We ran PBE on Pt5S7Se3 (P3m1) (P3m1 order with 20% unlike pairs) (remark: doubtful: it includes the strain energy of another functional's geometry) and found that its formation enthalpy is -0.35 eV/atom. When MgHgSe10 (#12) is calculated with SevenNet-l3i5 (machine-learned potential), the formation enthalpy is -0.10 eV/atom. We ran r2SCAN on Cu3Au-type Pt3Sn and found that its lowest zone-center optical phonon frequency (negative if imaginary) is 86.97 cm⁻¹. When PbGe9 (#44) (-1.5% uniaxial strain parallel to [100]) is calculated with PET-OMAD-S (machine-learned potential), the strain energy per atom is 1.440 meV atom⁻¹ and the applied uniaxial stress (σ > 0 for tension) is -1.242 GPa. When Ru3Pt (#44) is calculated with PBEsol, the cell volume per atom is 13.7 A^3/atom. When Pt2AuAg (#10) is calculated with PET-MAD-S 1.6 (machine-learned potential), the cell volume per atom is 16.2 A^3/atom. When K4CrPtF12 (#166) is calculated with HSE06, the theoretical E_gap is 0.00 eV. When Fe2CoNi (#123) (+0.5% uniaxial strain parallel to [001]) is calculated with PBE, the theoretical E_gap is 0.00 eV.